Calculated properties

CoCuAu4Sn8 (P-1); optB88-vdW (remark: doubtful: it includes the strain energy of another functional's geometry); energy of mixing from CoAu2Sn4 and CuAu2Sn4 in the C2/m structure: -2.314 meV/atom